According to rev-vdW-DF2, a 2D sheet of Ta3Te2 (I4/mmm, no. 139) (2-layer) has a density of states within about 0.2 eV of the Fermi energy of 0.481 states/eV per atom.
At the SOGGA level, a neutral Se interstitial in Ca2LaSe3 (P-3m1, no. 164) (relative to the pure elements, supercell of 24 atoms) (remark: doubtful: it includes the strain energy of another functional's geometry) shows an energy of formation of 0.76 eV.
At the GGA-PBEsol level, Ga at the Sn position (site 2 of 3) in La2PdCu3Sn4 (C222, no. 21) (site fraction 1/12) shows a density of states within about 0.4 eV of the Fermi energy of 0.449 states/eV per atom.
At the HSE level, Ba5SrS6 (C2/m, no. 12) shows a mean interatomic distance between sulfur and its 6 nearest neighbouring atoms of 3.175 Å.
At the HSE level, a (010) slab of InAl2NAs2 (Cm, no. 8) (7.5 Å thick film) (remark: doubtful: it includes the strain energy of another functional's geometry) shows a surface energy γ of 0.47 J/m^2.
At the TASK level, the (100) surface of BaCrS2 (P4/nmm) (11.4 Å film) shows a work function φ of 3.23 eV.
At the MACE-MPA-0 (machine-learned potential) level, a neutral vacant Si site (next to 1 Co, 3 Ni and 6 Si) in Ti2CoNi2Si10 (R-3m, no. 166) (relative to the pure elements, supercell of 45 atoms) shows an energy of formation of 1.29 eV.
At the GGA-PBEsol level, La2Ni2Ga (Cmmm, no. 65) shows a density of states within about 0.2 eV of the Fermi energy of 0.736 states/eV per atom, an arithmetic mean of the Voigt and Reuss shear moduli of 24.72 GPa, a Young's modulus E in the Hill approximation of 66.86 GPa, an isotropic Poisson ratio (VRH) of 0.352, a longitudinal sound velocity v_l (polycrystalline) of 3.805 km s⁻¹ and a transverse sound velocity v_t of the polycrystalline aggregate of 1.817 km s⁻¹.